DFT results

crystal  functional  remark  atomic adsorption energy with respect to the isolated atom (negative means binding) [eV]
adsorbed V monomer on clean θ-TaN(0001) (Ta-terminated)  r²SCAN+rVV10  this method missed its lab check on metal adatoms; the program warned about an electronic state; the slab's magnetism may be an artefact  -4.814
a single Cl adatom on bare GaAs(110)  rev-vdW-DF2  not checked against measurements  -2.673
isolated Cu adatom on 2 ML of pseudomorphic Cu on W(110)  r²SCAN+rVV10  this method missed its lab check on metal adatoms; the adatom is partly embedded, or the surface buckles under it; the added element's arrangement is assumed  -3.909
one Au adatom on the Ti(0001) surface biaxially compressed by 1.5%  r²SCAN+rVV10  this method missed its lab check on metal adatoms  -4.431
Rh adatom on Pd(100)  RPBE  the same calculation in r2SCAN+rVV10 missed its lab check on metal adatoms; the slab's magnetism may be an artefact  -3.681
a single Mo adatom on graphene under 1.5% of biaxial tension  rev-vdW-DF2  the same calculation in r2SCAN+rVV10 missed its lab check on metal adatoms; functionals disagree on its spin  -0.707
individual F atom on an uncovered NiAl(110) substrate  RPBE  not checked against measurements  -4.459
a single Cu adatom on Nb(100)  RPBE  the same calculation in r2SCAN+rVV10 missed its lab check on metal adatoms  -3.083